| formula | system | method | Wiberg bond index (WBI) for the Ga-O bond to the departing group | IAO net charge q(Ga) of the central atom [e] | leaving O atom charge (IAO) [e] | ε_HOMO [eV] | lowest unoccupied molecular orbital (LUMO) energy (state may be diffuse) [eV] |
|---|---|---|---|---|---|---|---|
| Ga(OH)2(H2O)-OGa(OH)2(H2O) (solvent: water) | prior to attack on the bond marked by the dash | ωB97M-V/SMD//B3LYP-D4 | 0.45 | 1.41 | -0.82 | -10.924 | 0.273 |